First-principles data

| compound | symmetry | case | method | mean nearest-neighbour (NN) distance of zirconium for a coordination number of 10 [Å] |
|---|---|---|---|---|
| HfZrTi2Ge8 | Pmm2 | 2/2 SL | DFT (r2SCAN) | 2.886 |